L12 Ni3Si, -2.4% strain along [110], no Poisson relaxation by DFT (PBEsol) => mean distance to the nearest neighbour 2.389 Å, shortest distance from Si to its first shell of neighbours 2.389 Å, longest distance from Si to its first shell of neighbours 2.447 Å